PBEsol on r2SCAN geometries predicts that the mean line of the regular W atoms inside the electrode in a stack of metal-insulator-metal stack (amorphous Al2O3, W(110) electrodes, O excess of 6.2 atoms/nm²) (remark: one small model of the interface; the stack has a lower, rebuilt form) has a standard deviation over atoms of the initial-state W 4f shift of 0.02 eV.